First-principles data

According to HSE06 hybrid DFT, a potassium interstitial next to a boron-for-silicon substitution (K_i–B_Si) in α-quartz SiO2 (No. 154) (in its lowest form at each charge) (remark: the supercell may bias an open shell's anisotropy; not checked against measurements) has a lowest eigenvalue of the elastic dipole tensor in charge state +1, with the Fermi level at the VBM (positive for lattice expansion) of -3.1 eV, an intermediate principal value of the force dipole tensor (elastic dipole, positive for dilation of the crystal) in the +1 charge state, E_F at the valence band top of 9.0 eV and a highest principal component of the elastic dipole tensor, P_max (charge state +1, Fermi level at the valence band maximum, positive for expansion of the host) of 15.4 eV.

According to r2SCAN meta-GGA, a sulfur substitutional next to an indium substitutional (SGe–InGe) in diamond-cubic Ge (No. 227) (in its lowest form at each charge) has a lowest eigenvalue of the elastic dipole tensor in charge state +1, with the Fermi level at the VBM (positive for lattice expansion) of 4.3 eV, an intermediate principal value of the force dipole tensor (elastic dipole, positive for dilation of the crystal) in the +1 charge state, E_F at the valence band top of 5.8 eV and a highest principal component of the elastic dipole tensor, P_max (charge state +1, Fermi level at the valence band maximum, positive for expansion of the host) of 5.8 eV.

According to r2SCAN meta-GGA, Pt on Si's site next to interstitial Na in diamond cubic Si (Fd-3m) (in its lowest form at each charge) (remark: the spin is unsure) has an algebraically smallest eigenvalue of P_ij, the elastic dipole tensor, in the 0 charge state (positive if the crystal expands) of 1.3 eV, a second-largest principal component of the elastic dipole tensor for charge state 0 (positive if the defect expands the lattice) of 8.1 eV and a P_1 in the 0 charge state (elastic dipole principal values ordered P_1 ≥ P_2 ≥ P_3, positive for dilatation of the crystal) of 14.3 eV.

According to DD-r²SCAN, a rhodium interstitial (Rh_i) in monoclinic HfO2 (in its lowest form at each charge) (remark: not checked against measurements) has a lowest eigenvalue of the elastic dipole tensor in charge state -1, with the Fermi level at the VBM (positive for lattice expansion) of 6.9 eV, an intermediate principal value of the force dipole tensor (elastic dipole, positive for dilation of the crystal) in the -1 charge state, E_F at the valence band top of 14.6 eV and a highest principal component of the elastic dipole tensor, P_max (charge state -1, Fermi level at the valence band maximum, positive for expansion of the host) of 19.7 eV.